Relaxed structures from a DFT study of interstitial N at the C core of the basal 30° Shockley partial in SiC (P63mc)

They can include metastable forms and reference structures, such as a clean host or a free molecule. Learned potentials proposed many of the starting structures, and made any amorphous part.

The defect in the dipole's cell (C448NSi448, charge -2, net moment 0.9 μB), relaxed in r2SCAN:
897
Lattice="19.1785 -20.1684 -0.681 18.2296 20.1684 0.7312 0 0 12.3107" pbc="T T T"
C 15.368 -0.332 0.032
C 19.052 -2.835 0.143
Si 20.816 -2.2 0.123
Si 11.773 0.262 0.073
C 17.27 -17.957 0.197
Si 20.834 -17.332 0.204
C 20.897 -5.353 0.236
Si 19.104 -4.729 0.219
C 13.727 -2.859 0.236
C 24.432 -2.8 0.181
Si 15.474 -2.22 0.163
Si 26.209 -2.137 0.195
C 15.554 -15.435 0.29
C 20.888 -15.44 0.256
Si 19.115 -14.811 0.266
C 19.144 -12.913 0.297
C 24.501 -12.922 0.323
Si 15.588 -12.29 0.328
Si 20.927 -12.29 0.298
C 15.593 -10.404 0.323
C 20.933 -10.397 0.304
Si 17.369 -9.772 0.302
Si 22.714 -9.763 0.326
C 17.361 -7.879 0.279
C 22.706 -7.86 0.317
Si 15.579 -7.259 0.292
Si 20.918 -7.244 0.281
C 15.559 -5.374 0.258
Si 13.774 -4.749 0.294
Si 24.473 -4.696 0.276
C 13.809 -12.905 0.368
C 10.259 -10.394 0.428
C 26.288 -10.401 0.388
Si 12.038 -9.774 0.374
C 12.033 -7.893 0.35
Si 10.255 -7.278 0.411
Si 26.285 -7.211 0.393
C 10.252 -5.409 0.416
C 26.281 -5.299 0.359
Si 10.226 -2.258 0.425
C 10.205 -0.469 0.376
Si 28.071 -9.767 0.454
C 28.067 -7.854 0.479
Si 8.481 -4.783 0.519
Si 29.896 -4.698 0.545
C 31.673 -5.351 0.6
C 8.479 -2.919 0.596
C 29.94 -2.802 0.605
C 3.217 -2.846 0.682
Si 4.998 -2.22 0.676
Si 31.754 -2.19 0.693
C 5.061 -0.326 0.785
C 31.88 -0.298 0.841
Si 8.655 0.248 0.811
Si 3.321 0.315 0.796
Si 35.422 0.324 0.844
Si 30.144 0.346 0.913
C 3.423 2.205 0.886
C 8.821 2.142 1.039
C 30.202 2.242 1.028
Si 7.041 2.796 0.963
Si 33.741 2.845 0.965
C 7.083 4.696 1.01
Si 5.301 5.341 0.975
Si 7.112 7.861 1.048
Si 28.482 2.97 1.144
Si 10.698 5.296 1.129
Si 32.021 5.371 1.073
C 10.692 7.215 1.13
C 28.491 4.825 1.165
Si 26.712 5.418 1.243
C 26.71 7.295 1.235
Si 12.473 7.853 1.206
Si 28.491 7.902 1.175
C 12.465 9.755 1.217
Si 24.927 10.396 1.232
C 24.927 12.274 1.231
C 24.998 2.251 1.315
Si 12.526 2.782 1.335
C 12.501 4.687 1.253
C 23.182 4.751 1.321
Si 16.077 5.347 1.318
Si 21.405 5.37 1.34
C 16.053 7.245 1.28
C 21.384 7.262 1.31
Si 17.828 7.875 1.303
Si 23.155 7.894 1.287
C 17.818 9.764 1.294
C 23.149 9.772 1.271
Si 14.249 10.39 1.263
Si 19.597 10.398 1.296
C 14.253 12.291 1.285
C 19.602 12.29 1.307
Si 12.473 12.924 1.25
Si 17.828 12.915 1.314
Si 23.159 12.907 1.278
C 17.852 14.803 1.347
C 23.173 14.788 1.314
Si 16.081 15.439 1.344
Si 21.411 15.431 1.349
Si 25.074 0.352 1.435
C 14.351 2.19 1.407
C 19.708 2.215 1.419
Si 17.918 2.834 1.413
Si 23.224 2.863 1.369
C 17.866 4.725 1.35
C 16.131 17.333 1.407
Si 17.922 17.966 1.427
C 18.056 -0.322 1.545
C 23.343 -0.298 1.52
Si 19.804 0.319 1.517
C 18.003 19.859 1.507
C 12.746 -0.359 1.649
Si 14.479 0.291 1.573
C 19.931 -17.958 1.729
Si 18.167 -17.328 1.745
C 16.392 -2.847 1.704
C 21.73 -2.823 1.686
Si 18.146 -2.21 1.666
Si 23.501 -2.182 1.684
C 18.217 -15.438 1.799
Si 16.449 -14.808 1.829
Si 21.792 -14.814 1.806
C 21.82 -12.913 1.836
Si 18.254 -12.292 1.84
C 18.261 -10.401 1.84
Si 20.039 -9.768 1.839
C 14.699 -7.887 1.841
C 20.031 -7.871 1.822
Si 18.247 -7.253 1.811
C 18.225 -5.365 1.77
C 23.582 -5.334 1.817
Si 16.438 -4.739 1.777
Si 21.782 -4.718 1.769
C 27.207 -2.721 1.816
Si 12.839 -2.238 1.785
C 16.474 -12.913 1.86
Si 12.927 -12.278 1.917
Si 23.607 -12.294 1.858
C 12.929 -10.4 1.905
C 23.611 -10.394 1.872
Si 14.705 -9.775 1.866
Si 25.394 -9.759 1.917
C 25.388 -7.846 1.921
Si 12.919 -7.272 1.877
Si 23.597 -7.23 1.861
C 12.907 -5.396 1.855
Si 11.129 -4.776 1.944
Si 27.191 -4.654 1.904
Si 9.366 -9.775 1.975
C 9.363 -7.9 1.958
Si 7.589 -7.279 2.03
Si 28.966 -7.223 2.035
C 11.103 -2.898 1.957
C 7.594 -5.409 2.061
C 28.975 -5.317 2.052
Si 5.836 -4.751 2.122
Si 29.053 -2.158 2.145
Si 32.582 -4.722 2.163
C 5.862 -2.861 2.193
C 32.632 -2.826 2.231
Si 7.645 -2.252 2.164
Si 2.348 -2.207 2.233
Si 34.432 -2.199 2.272
C 7.726 -0.362 2.318
C 2.42 -0.313 2.317
Si 0.668 0.321 2.33
Si 5.985 0.293 2.335
Si 27.636 0.55 2.348
C 34.521 -0.306 2.372
Si 32.763 0.332 2.406
Si 4.338 2.825 2.445
C 29.274 -0.293 2.457
C 6.11 2.184 2.468
C 32.845 2.219 2.499
C 4.391 4.719 2.498
Si 9.783 2.728 2.628
Si 31.095 2.86 2.569
C 9.796 4.653 2.638
C 31.127 4.749 2.618
Si 8.003 5.31 2.569
C 8.01 7.226 2.593
C 27.619 2.367 2.707
Si 29.373 5.415 2.697
C 29.379 7.293 2.706
Si 9.794 7.852 2.658
C 9.788 9.759 2.682
Si 11.57 10.394 2.747
Si 25.853 2.916 2.825
C 25.827 4.789 2.799
Si 13.398 5.33 2.791
Si 24.055 5.394 2.845
C 13.378 7.234 2.759
C 18.721 7.254 2.848
C 24.044 7.278 2.823
Si 15.155 7.866 2.809
Si 20.494 7.882 2.846
Si 25.82 7.9 2.78
C 15.145 9.76 2.807
C 20.486 9.768 2.833
C 25.816 9.773 2.762
Si 16.926 10.394 2.831
Si 22.263 10.4 2.814
C 11.569 12.302 2.774
C 16.931 12.29 2.847
C 22.266 12.287 2.819
Si 15.153 12.916 2.834
Si 20.495 12.915 2.847
C 11.618 2.137 2.871
C 22.357 2.229 2.926
Si 15.247 2.824 2.931
Si 20.578 2.846 2.945
C 15.196 4.716 2.859
C 20.528 4.734 2.89
Si 18.745 5.359 2.884
C 15.178 14.807 2.867
C 20.515 14.8 2.881
Si 18.749 15.437 2.897
C 26.053 -0.248 2.989
Si 22.446 0.334 3.039
C 17.049 2.207 2.963
C 18.794 17.329 2.956
C 15.445 -0.335 3.1
C 20.7 -0.312 3.079
Si 17.17 0.311 3.069
C 19.051 -2.834 3.222
Si 15.502 -2.223 3.236
Si 20.814 -2.199 3.202
Si 11.812 0.239 3.19
C 17.27 -17.956 3.274
Si 20.834 -17.332 3.281
C 20.889 -15.44 3.334
Si 19.115 -14.811 3.343
C 15.569 -5.381 3.335
C 20.897 -5.353 3.315
Si 19.104 -4.729 3.298
C 13.762 -2.876 3.308
C 24.448 -2.787 3.258
Si 26.236 -2.117 3.279
C 15.555 -15.434 3.367
C 13.81 -12.905 3.445
C 19.144 -12.913 3.375
C 24.503 -12.922 3.4
Si 15.589 -12.291 3.405
Si 20.927 -12.291 3.376
C 15.595 -10.406 3.4
C 20.933 -10.397 3.382
Si 17.371 -9.774 3.379
Si 22.714 -9.763 3.404
C 12.034 -7.899 3.428
C 17.365 -7.881 3.357
C 22.706 -7.861 3.395
Si 15.585 -7.264 3.37
Si 20.918 -7.245 3.36
C 26.283 -5.299 3.435
Si 13.788 -4.762 3.369
Si 24.479 -4.69 3.353
C 10.257 -10.394 3.505
C 26.289 -10.401 3.466
Si 12.038 -9.778 3.451
Si 28.071 -9.767 3.531
Si 10.252 -7.292 3.485
Si 26.285 -7.211 3.47
C 10.248 -5.43 3.491
C 28.067 -7.854 3.556
Si 8.479 -4.793 3.596
Si 29.894 -4.699 3.628
Si 10.252 -2.339 3.562
C 31.672 -5.351 3.678
C 8.481 -2.921 3.673
C 29.936 -2.804 3.695
Si 4.995 -2.218 3.749
C 3.215 -2.845 3.757
Si 31.749 -2.186 3.778
C 5.072 -0.325 3.852
C 31.86 -0.294 3.937
Si 8.602 0.243 3.864
Si 3.325 0.314 3.868
Si 35.423 0.324 3.923
Si 30.104 0.354 4.008
C 3.424 2.205 3.964
Si 7.039 2.798 4.037
Si 33.741 2.846 4.042
C 10.265 -0.518 4.054
C 8.824 2.134 4.104
C 30.205 2.24 4.112
C 7.087 4.695 4.086
Si 5.301 5.341 4.052
Si 7.113 7.861 4.125
Si 28.477 2.926 4.231
C 28.486 4.801 4.247
Si 10.706 5.305 4.197
Si 32.022 5.372 4.151
C 10.695 7.22 4.205
C 12.509 4.693 4.32
Si 26.714 5.411 4.321
C 26.711 7.291 4.312
Si 12.475 7.856 4.283
Si 28.49 7.903 4.253
C 12.466 9.757 4.295
C 23.149 9.772 4.347
Si 14.25 10.391 4.34
Si 24.927 10.396 4.309
C 24.927 12.275 4.306
Si 12.472 12.924 4.328
C 24.997 2.26 4.39
Si 12.549 2.795 4.395
Si 23.224 2.864 4.445
C 17.867 4.726 4.431
C 23.181 4.752 4.399
Si 16.077 5.348 4.398
Si 21.404 5.371 4.418
C 16.053 7.246 4.359
C 21.384 7.262 4.387
Si 17.828 7.875 4.381
Si 23.155 7.894 4.364
C 17.818 9.764 4.372
Si 19.597 10.398 4.374
C 14.253 12.291 4.363
C 19.602 12.29 4.384
Si 17.828 12.915 4.392
Si 23.158 12.907 4.354
C 17.852 14.803 4.425
C 23.171 14.788 4.389
Si 16.081 15.439 4.422
Si 21.409 15.432 4.425
Si 25.112 0.369 4.496
C 14.373 2.194 4.473
C 19.71 2.215 4.5
Si 17.921 2.835 4.494
C 16.132 17.333 4.484
Si 17.922 17.966 4.505
C 18.06 -0.32 4.638
C 23.362 -0.289 4.582
Si 14.566 0.297 4.614
Si 19.806 0.32 4.604
C 18.002 19.859 4.586
Si 18.15 -2.209 4.749
C 12.89 -0.367 4.659
C 19.933 -17.959 4.807
Si 18.168 -17.33 4.823
C 18.227 -5.365 4.85
Si 21.783 -4.716 4.846
C 16.396 -2.846 4.79
C 21.733 -2.82 4.762
Si 12.878 -2.264 4.846
Si 23.505 -2.174 4.757
C 18.217 -15.439 4.877
Si 16.449 -14.808 4.907
Si 21.792 -14.814 4.883
C 16.474 -12.913 4.938
C 21.821 -12.913 4.914
Si 18.255 -12.292 4.918
Si 23.609 -12.295 4.937
C 18.261 -10.402 4.918
Si 14.709 -9.78 4.943
Si 20.039 -9.769 4.918
C 14.707 -7.897 4.919
C 20.031 -7.872 4.9
Si 18.247 -7.254 4.89
Si 23.598 -7.23 4.937
C 12.93 -5.424 4.931
C 23.583 -5.334 4.891
Si 16.441 -4.739 4.857
C 27.198 -2.731 4.897
Si 12.928 -12.278 4.994
C 12.93 -10.4 4.984
C 23.611 -10.395 4.95
Si 25.394 -9.759 4.995
C 9.362 -7.902 5.038
C 25.388 -7.846 4.999
Si 12.93 -7.288 4.954
Si 11.153 -4.834 5.01
Si 27.189 -4.657 4.982
C 11.168 -3.008 5.009
Si 9.366 -9.777 5.054
Si 7.588 -7.281 5.106
Si 28.965 -7.225 5.114
C 7.588 -5.413 5.135
C 28.973 -5.321 5.131
Si 5.831 -4.757 5.198
Si 32.583 -4.723 5.24
Si 7.614 -2.255 5.238
Si 29.023 -2.147 5.224
C 5.845 -2.868 5.266
C 32.637 -2.829 5.307
Si 2.351 -2.207 5.311
Si 34.434 -2.199 5.349
C 7.666 -0.362 5.385
C 2.431 -0.313 5.396
C 34.527 -0.307 5.447
Si 0.673 0.32 5.409
Si 5.962 0.298 5.418
C 29.161 -0.263 5.518
Si 32.775 0.333 5.475
C 6.108 2.186 5.542
Si 4.338 2.828 5.522
C 32.849 2.22 5.577
Si 31.099 2.863 5.643
C 4.392 4.72 5.575
Si 8.005 5.312 5.645
C 10.343 -0.501 5.68
Si 9.816 2.767 5.681
C 9.806 4.67 5.705
C 31.128 4.751 5.695
C 8.011 7.226 5.67
Si 9.795 7.85 5.736
C 27.591 2.371 5.78
Si 29.375 5.417 5.766
C 13.376 7.233 5.838
C 29.38 7.294 5.781
C 9.788 9.757 5.76
C 25.816 9.773 5.839
Si 11.57 10.393 5.825
C 11.662 2.167 5.928
Si 25.838 2.927 5.9
C 15.192 4.715 5.939
C 25.821 4.796 5.879
Si 13.395 5.329 5.871
Si 24.052 5.397 5.923
C 18.721 7.254 5.927
C 24.042 7.281 5.901
Si 15.154 7.865 5.887
Si 20.494 7.882 5.925
Si 25.819 7.9 5.857
C 15.144 9.759 5.885
C 20.486 9.768 5.911
Si 16.926 10.394 5.909
Si 22.263 10.399 5.891
C 11.569 12.301 5.852
C 16.932 12.29 5.925
C 22.266 12.286 5.895
Si 15.153 12.916 5.912
Si 20.496 12.915 5.924
C 15.179 14.806 5.945
C 25.947 -0.286 6.045
C 17.043 2.207 6.044
C 22.361 2.229 6.005
Si 15.242 2.824 6.011
Si 20.579 2.846 6.025
C 20.528 4.734 5.969
Si 18.746 5.359 5.963
C 20.516 14.8 5.959
Si 18.75 15.437 5.974
C 18.795 17.33 6.034
Si 11.94 0.271 6.098
Si 22.458 0.335 6.111
Si 27.59 0.553 6.143
C 15.42 -0.33 6.201
C 20.71 -0.311 6.16
Si 17.158 0.311 6.164
C 19.054 -2.834 6.304
C 24.431 -2.8 6.337
Si 15.499 -2.22 6.321
Si 20.818 -2.199 6.281
C 17.27 -17.957 6.353
Si 20.838 -17.334 6.359
C 15.554 -15.435 6.446
C 20.89 -15.441 6.412
Si 19.116 -14.812 6.421
C 17.364 -7.881 6.435
Si 15.584 -7.263 6.447
Si 20.918 -7.244 6.437
C 15.568 -5.379 6.414
C 20.898 -5.353 6.393
Si 13.786 -4.76 6.448
Si 19.105 -4.729 6.377
Si 24.473 -4.696 6.431
C 13.758 -2.869 6.395
Si 26.208 -2.137 6.351
C 13.809 -12.906 6.524
C 19.145 -12.913 6.453
C 24.505 -12.926 6.477
Si 15.588 -12.291 6.485
Si 20.928 -12.291 6.454
C 15.595 -10.406 6.48
C 20.934 -10.397 6.46
C 26.289 -10.402 6.543
Si 12.038 -9.777 6.53
Si 17.371 -9.774 6.457
Si 22.715 -9.763 6.482
C 12.033 -7.898 6.506
C 22.707 -7.86 6.473
Si 26.285 -7.211 6.549
C 26.281 -5.299 6.514
Si 10.23 -2.28 6.482
C 10.258 -10.395 6.584
Si 28.071 -9.768 6.609
C 28.067 -7.854 6.634
Si 10.25 -7.291 6.567
C 10.244 -5.428 6.564
Si 8.946 0.298 6.606
Si 8.476 -4.784 6.662
Si 29.896 -4.698 6.7
C 8.465 -2.91 6.73
C 31.673 -5.351 6.755
C 3.217 -2.846 6.835
C 29.94 -2.802 6.76
Si 5 -2.225 6.833
Si 31.754 -2.19 6.849
C 5.084 -0.328 6.94
C 31.88 -0.298 6.996
Si 3.333 0.312 6.953
Si 35.421 0.324 7.001
C 3.429 2.203 7.041
Si 30.144 0.346 7.068
C 8.864 2.133 7.139
Si 7.062 2.781 7.098
Si 33.741 2.845 7.121
Si 5.308 5.335 7.129
C 30.202 2.242 7.183
C 7.096 4.686 7.16
Si 32.021 5.371 7.229
Si 7.113 7.86 7.203
Si 28.482 2.97 7.299
C 28.491 4.825 7.321
Si 10.698 5.297 7.287
C 10.691 7.214 7.287
Si 28.49 7.901 7.331
C 12.502 4.695 7.405
Si 26.712 5.417 7.398
C 16.052 7.246 7.438
C 26.71 7.294 7.39
Si 12.473 7.852 7.363
Si 23.155 7.894 7.442
C 12.465 9.755 7.373
C 17.818 9.764 7.45
C 23.149 9.772 7.425
Si 14.249 10.39 7.418
Si 24.927 10.395 7.387
C 14.253 12.291 7.44
C 24.927 12.274 7.384
Si 12.473 12.924 7.406
Si 23.157 12.903 7.431
C 24.998 2.251 7.471
Si 12.534 2.8 7.482
Si 23.224 2.864 7.526
C 17.865 4.725 7.509
C 23.182 4.751 7.477
Si 16.075 5.348 7.478
Si 21.404 5.37 7.496
C 21.384 7.262 7.466
Si 17.828 7.875 7.459
Si 19.597 10.398 7.452
C 19.603 12.29 7.462
Si 17.828 12.915 7.469
C 17.852 14.803 7.503
C 23.169 14.78 7.465
Si 16.081 15.439 7.5
Si 21.41 15.43 7.503
Si 25.075 0.352 7.591
C 14.35 2.193 7.555
C 19.706 2.215 7.578
Si 17.916 2.835 7.574
C 16.131 17.333 7.562
Si 17.922 17.966 7.583
C 12.718 -0.352 7.737
C 18.055 -0.321 7.72
C 23.344 -0.298 7.678
Si 14.474 0.296 7.701
Si 19.803 0.32 7.684
C 18.001 19.859 7.664
C 21.731 -2.823 7.844
Si 18.147 -2.21 7.829
Si 23.501 -2.182 7.841
C 19.933 -17.959 7.884
Si 18.169 -17.329 7.9
C 18.225 -5.364 7.928
Si 16.438 -4.738 7.937
Si 21.782 -4.718 7.926
C 16.392 -2.844 7.871
Si 12.833 -2.243 7.915
C 18.218 -15.439 7.954
Si 16.449 -14.808 7.984
Si 21.795 -14.815 7.96
C 16.475 -12.913 8.016
C 21.821 -12.914 7.991
Si 18.255 -12.292 7.996
Si 23.609 -12.296 8.013
C 18.261 -10.402 7.996
C 23.611 -10.395 8.027
Si 14.705 -9.774 8.021
Si 20.039 -9.768 7.995
C 14.698 -7.886 7.996
C 20.031 -7.871 7.978
Si 12.917 -7.271 8.03
Si 18.246 -7.253 7.968
Si 23.598 -7.23 8.016
C 12.904 -5.392 8.006
C 23.582 -5.334 7.973
C 11.094 -2.887 8.044
C 27.207 -2.721 7.971
Si 12.927 -12.278 8.073
C 12.929 -10.4 8.062
Si 9.366 -9.775 8.132
Si 25.394 -9.76 8.072
C 9.363 -7.901 8.118
C 25.388 -7.847 8.077
Si 11.124 -4.774 8.068
Si 27.191 -4.654 8.059
N 9.139 -0.512 8.102
Si 7.589 -7.279 8.183
Si 28.966 -7.223 8.191
C 7.592 -5.41 8.213
C 28.975 -5.318 8.208
Si 5.825 -4.771 8.277
Si 32.582 -4.722 8.319
C 5.836 -2.898 8.349
Si 29.053 -2.158 8.3
C 32.632 -2.826 8.387
Si 7.61 -2.308 8.353
Si 2.352 -2.208 8.389
Si 34.432 -2.199 8.428
C 2.427 -0.314 8.47
C 34.52 -0.307 8.528
Si 0.672 0.32 8.484
Si 6.038 0.311 8.466
Si 27.636 0.55 8.503
C 29.274 -0.293 8.612
Si 32.763 0.332 8.562
C 6.132 2.194 8.612
Si 4.349 2.825 8.595
C 7.718 -0.466 8.688
C 32.845 2.219 8.655
Si 31.095 2.86 8.724
C 4.396 4.719 8.652
Si 8.002 5.305 8.725
C 8.009 7.222 8.748
Si 9.784 2.711 8.784
C 9.789 4.64 8.792
C 31.126 4.749 8.773
Si 9.792 7.849 8.815
C 9.787 9.757 8.838
C 27.62 2.367 8.862
Si 29.373 5.415 8.853
C 13.375 7.232 8.917
C 29.379 7.293 8.862
Si 25.82 7.901 8.935
C 25.816 9.773 8.918
Si 11.569 10.392 8.903
C 11.569 12.301 8.93
C 11.619 2.158 9.011
Si 25.853 2.917 8.981
C 15.188 4.712 9.017
C 20.527 4.735 9.046
C 25.827 4.789 8.955
Si 13.391 5.329 8.953
Si 18.745 5.359 9.041
Si 24.056 5.395 9.001
C 18.721 7.254 9.005
C 24.044 7.279 8.978
Si 15.153 7.865 8.965
Si 20.494 7.882 9.002
C 15.144 9.759 8.963
C 20.486 9.768 8.988
Si 16.925 10.394 8.987
Si 22.263 10.4 8.97
C 16.931 12.29 9.002
C 22.267 12.286 8.975
Si 15.153 12.916 8.99
Si 20.496 12.914 9.002
C 15.178 14.807 9.023
C 20.517 14.8 9.037
C 26.054 -0.248 9.145
C 17.033 2.205 9.121
C 22.356 2.229 9.083
Si 15.231 2.82 9.093
Si 20.576 2.846 9.103
Si 18.75 15.436 9.052
C 18.796 17.329 9.112
C 20.7 -0.312 9.24
Si 11.766 0.267 9.236
Si 17.131 0.309 9.233
Si 22.446 0.335 9.197
C 10.058 -0.49 9.325
C 15.375 -0.332 9.266
C 17.271 -17.957 9.429
Si 20.84 -17.334 9.434
C 19.05 -2.835 9.382
C 24.449 -2.788 9.413
Si 15.476 -2.22 9.394
Si 20.813 -2.2 9.36
Si 26.237 -2.117 9.435
C 15.555 -15.435 9.522
C 20.891 -15.441 9.489
Si 19.116 -14.812 9.498
C 19.144 -12.913 9.531
Si 20.928 -12.291 9.531
C 20.933 -10.397 9.538
Si 17.369 -9.772 9.535
C 17.361 -7.878 9.512
Si 15.579 -7.258 9.525
Si 20.917 -7.245 9.515
C 15.558 -5.373 9.49
C 20.896 -5.353 9.472
Si 13.773 -4.749 9.525
Si 19.103 -4.729 9.455
Si 24.48 -4.69 9.509
C 13.727 -2.858 9.465
C 13.81 -12.905 9.601
C 24.502 -12.923 9.556
Si 15.588 -12.289 9.561
C 15.593 -10.403 9.556
C 26.289 -10.402 9.621
Si 12.038 -9.774 9.607
Si 22.714 -9.764 9.559
C 12.035 -7.894 9.583
C 22.706 -7.862 9.55
Si 10.257 -7.281 9.64
Si 26.285 -7.211 9.625
C 10.255 -5.412 9.638
C 26.283 -5.299 9.59
Si 10.22 -2.333 9.636
C 10.258 -10.392 9.662
Si 28.071 -9.768 9.687
C 28.067 -7.854 9.711
C 31.672 -5.351 9.833
Si 8.479 -4.806 9.756
Si 29.894 -4.699 9.783
C 8.479 -2.952 9.839
C 3.218 -2.845 9.915
C 29.936 -2.804 9.85
Si 5.002 -2.223 9.902
Si 31.749 -2.186 9.933
C 5.099 -0.325 9.982
Si 3.341 0.313 10.012
C 31.86 -0.295 10.093
Si 35.424 0.324 10.077
C 3.433 2.204 10.114
Si 8.611 0.252 10.235
Si 30.104 0.354 10.163
Si 7.041 2.797 10.2
Si 33.742 2.845 10.198
C 7.086 4.694 10.244
Si 5.302 5.34 10.208
C 8.826 2.131 10.286
C 30.205 2.24 10.267
Si 32.022 5.372 10.306
Si 7.112 7.859 10.281
Si 28.477 2.926 10.386
C 28.486 4.801 10.402
Si 10.693 5.292 10.362
C 10.689 7.212 10.362
Si 12.471 7.851 10.44
Si 28.49 7.904 10.409
C 24.998 2.26 10.545
C 12.497 4.688 10.481
Si 26.715 5.412 10.476
C 16.052 7.244 10.515
C 21.384 7.263 10.543
C 26.711 7.292 10.468
Si 17.827 7.874 10.537
Si 23.155 7.894 10.519
C 12.465 9.754 10.451
C 17.818 9.764 10.527
C 23.15 9.773 10.503
Si 14.248 10.389 10.496
Si 19.597 10.398 10.529
Si 24.928 10.397 10.465
C 14.253 12.29 10.518
C 19.603 12.29 10.54
C 24.928 12.276 10.462
Si 12.472 12.923 10.484
Si 17.828 12.915 10.547
Si 23.158 12.903 10.513
C 23.17 14.779 10.55
C 14.339 2.19 10.634
Si 12.519 2.789 10.568
Si 23.225 2.865 10.6
C 17.864 4.724 10.586
C 23.182 4.752 10.554
Si 16.073 5.346 10.555
Si 21.405 5.371 10.573
C 17.852 14.803 10.581
Si 16.082 15.439 10.577
Si 21.411 15.431 10.583
C 16.132 17.332 10.639
C 23.363 -0.29 10.737
Si 25.113 0.369 10.651
C 19.703 2.214 10.655
Si 17.912 2.833 10.65
Si 17.923 17.966 10.66
C 18.003 19.859 10.74
C 12.685 -0.352 10.828
C 18.038 -0.322 10.79
Si 14.441 0.291 10.78
Si 19.793 0.318 10.758
C 16.379 -2.843 10.944
C 21.735 -2.821 10.917
Si 18.138 -2.21 10.903
Si 23.506 -2.174 10.912
C 19.935 -17.959 10.96
Si 18.169 -17.33 10.977
C 18.218 -15.439 11.032
Si 21.791 -14.813 11.038
Si 18.244 -7.252 11.045
C 18.221 -5.364 11.005
C 23.583 -5.334 11.047
Si 16.432 -4.736 11.013
Si 21.784 -4.717 11.002
Si 12.821 -2.237 11.003
Si 16.449 -14.808 11.062
C 16.474 -12.913 11.093
C 21.82 -12.913 11.069
Si 12.928 -12.276 11.149
Si 18.254 -12.291 11.073
Si 23.607 -12.294 11.092
C 12.929 -10.398 11.139
C 18.26 -10.401 11.073
C 23.611 -10.394 11.105
Si 14.705 -9.773 11.099
Si 20.039 -9.768 11.073
Si 25.394 -9.759 11.15
C 14.699 -7.886 11.074
C 20.029 -7.871 11.055
Si 12.92 -7.271 11.109
Si 23.598 -7.23 11.092
C 12.907 -5.396 11.086
Si 27.189 -4.657 11.137
C 27.198 -2.732 11.052
Si 9.368 -9.771 11.209
C 9.366 -7.893 11.194
C 25.389 -7.846 11.154
Si 11.13 -4.781 11.166
C 11.104 -2.915 11.163
Si 7.588 -7.281 11.265
Si 28.965 -7.225 11.269
C 7.591 -5.415 11.299
C 28.973 -5.321 11.286
Si 5.834 -4.756 11.355
Si 32.584 -4.723 11.395
C 5.852 -2.869 11.425
Si 7.628 -2.255 11.414
Si 29.024 -2.147 11.379
C 32.637 -2.829 11.462
Si 2.353 -2.207 11.466
Si 34.435 -2.199 11.504
C 2.437 -0.313 11.542
C 7.645 -0.372 11.643
C 34.528 -0.307 11.602
Si 0.676 0.32 11.559
Si 5.949 0.296 11.573
Si 32.776 0.333 11.63
C 29.162 -0.263 11.673
C 6.104 2.187 11.701
C 32.849 2.22 11.732
Si 4.336 2.829 11.678
C 4.39 4.721 11.731
Si 31.099 2.863 11.799
C 31.128 4.751 11.85
Si 8.002 5.31 11.805
C 8.009 7.225 11.827
C 27.591 2.371 11.935
Si 9.789 2.732 11.882
C 9.793 4.654 11.874
Si 29.375 5.417 11.921
C 29.38 7.294 11.936
Si 9.793 7.848 11.892
C 9.788 9.757 11.916
C 25.822 4.796 12.034
Si 13.389 5.323 12.029
C 13.374 7.23 11.994
Si 15.153 7.864 12.042
Si 25.82 7.902 12.012
C 15.144 9.758 12.04
C 25.817 9.776 11.995
Si 11.569 10.393 11.98
Si 22.263 10.399 12.048
C 11.569 12.301 12.007
C 11.625 2.162 12.104
Si 25.839 2.927 12.055
C 15.188 4.711 12.093
C 20.529 4.734 12.122
Si 18.746 5.359 12.117
Si 24.052 5.398 12.078
C 18.722 7.253 12.081
C 24.043 7.282 12.056
Si 20.494 7.882 12.079
C 20.486 9.767 12.066
Si 16.925 10.393 12.064
C 16.931 12.289 12.08
C 22.266 12.285 12.054
Si 15.153 12.915 12.067
Si 20.496 12.914 12.08
C 15.179 14.806 12.1
C 20.516 14.8 12.115
Si 18.75 15.437 12.13
C 25.948 -0.286 12.2
C 17.032 2.205 12.198
C 22.36 2.229 12.159
Si 15.229 2.817 12.169
Si 20.579 2.845 12.178
C 18.796 17.33 12.19
C 20.708 -0.312 12.308
Si 17.125 0.308 12.308
Si 22.457 0.335 12.262
Si 27.591 0.553 12.299
